Within r2SCAN meta-GGA, NaKTeF6 in No. 149 is found to have a fluorine 2p occupation number per atom of 5.7 and a DOS-weighted average of E − E_VBM over occupied F 2p states of -3.62 eV. IrV2Nb in No. 131 was studied in r2SCAN meta-GGA, where its V NQCC (absolute value) equals 1.59 MHz and its highest V NQR frequency equals 0.340 MHz. Au5Cu4Pd2 in No. 2 was studied in r2SCAN meta-GGA, where its ħω_p equals 6.29 eV, its root-mean-square Fermi velocity equals 8.97 ×10⁵ m/s, its product of resistivity and mean free path equals 11.6 ×10⁻¹⁶ Ω m², its smallest intraband plasma frequency equals 5.44 eV, its Drude plasma energy (maximum over directions) equals 6.91 eV and its best-axis ρλ equals 9.84 ×10⁻¹⁶ Ω m². Within r2SCAN meta-GGA, YSiBO5 in No. 144 is found to have a formation energy relative to the convex hull of 18 meV per atom, an E_coh per atom of 6.87 eV/atom and a density of 4.12 g/cm3. Within r²SCAN+U shifted to the HSE06 gap, CoFe3Cr2(PO4)6 in R3 is found to have a n(0) of 1.86, a high-frequency dielectric constant of 3.45, a refractive index at 589 nm of 1.93, a Δn (long-wavelength limit) of 0.008, an optical anisotropy Δn (589 nm) of 0.008 and an Abbe number (νd) of 12. Within r²SCAN+rVV10, In4HgI2Br2 in No. 12 is found to have an electron effective mass me* at 22° from c of 0.21 m_0, a me* along b of 0.61 m_0 and an electron effective mass along an axis tilted 17 degrees from [101] of 1.6 m_0. Within r²SCAN+U, MnV(PO4)2 in P21/m is found to have a ratio of bulk to shear moduli (K/G) of 1.25, a compressional wave velocity of 5.61 km/s, a transverse speed of sound of 3.49 km/s, an average sound speed v_avg of 3.85 km/s, a Debye temperature of 503 K and a κL,min of 1.3 W m-1 K-1. Within r²SCAN+U, MoSn3F9 in No. 9 is found to have an EFG tensor eigenvalue Vzz for Mo of 2.17 ×10²¹ V/m², a (Vxx − Vyy)/Vzz at the Mo site of 0.18, a Mo NQCC (absolute value) of 1.16 MHz and a highest Mo NQR frequency of 0.344 MHz. C11H12ClFN2O2 in P-1 was studied in HSE06 hybrid DFT, where its calculated Eg (direct) equals 3.92 eV and its calculated Eg (with SOC) equals 3.89 eV. γ2-Zn13Co was studied in r2SCAN meta-GGA, where its width of the hyperbolic region equals 0.00 eV and its mean ε2 over 800–2500 nm (interband only, no Drude term) equals 43. Sn2Pd4YCa in No. 187 was studied in r2SCAN meta-GGA, where its imaginary dielectric function ε2 (interband only) at 3 eV equals 7.8 and its imaginary dielectric function ε2 (interband only) at 5 eV equals 7.2. Y2CeLi3S6 in No. 12 was studied in r2SCAN meta-GGA, where its cerium 5d occupation number per atom equals 1.8, its cerium 4f occupation number per atom equals 1.2, its DOS-weighted average of E − E_VBM over occupied Ce 4f states equals -0.33 eV, its yttrium 4d occupation number per atom equals 1.8, its sulfur 3p occupation number per atom equals 4.9 and its DOS-weighted average of E − E_VBM over occupied S 3p states equals -3.43 eV.